Computed values

With r2SCAN, we obtain for Mg3Pd4Au [Pmmm] an elastic modulus c11 of 144 GPa, an elastic modulus c12 of 112 GPa, an elastic modulus c13 of 105 GPa, an elastic modulus c22 of 182 GPa, an elastic modulus c23 of 81.2 GPa and an elastic modulus c33 of 175 GPa.
With r²SCAN+rVV10, we obtain for BiBr2LaO2 [P4mm, no. 99] an energy above the hull (EAH) of 25 meV atom⁻¹, a crystal binding energy relative to isolated atoms of 4.87 eV atom⁻¹, a crystal density of 7.15 g/cc and an energy of formation including the spin-orbit interaction of -2.217 eV atom⁻¹.
Calculations on Ba2CdO2I2 [C2/m] with r²SCAN + SOC yield a valence-band spin splitting of 0.00 meV, a valence-band linear Rashba/Dresselhaus spin-splitting coefficient of 0.00 eV Å, a conduction band spin-splitting energy of 0.00 meV and a coefficient α of the linear-in-k spin splitting in the conduction band of 0.00 eV Å.
Calculations on Ba2MgAgAu [P4/nmm] with r2SCAN yield a number of electrons in occupied 5p states per Ba atom of 6.0, a DOS-weighted average of E − EF over occupied Ba 5p states of -14.34 eV, a number of electrons in occupied 4d states per Ag atom of 9.9, a DOS-weighted average of E − EF over occupied Ag 4d states of -5.02 eV, a number of electrons in occupied 5d states per Au atom of 9.9 and a DOS-weighted average of E − EF over occupied Au 5d states of -4.83 eV.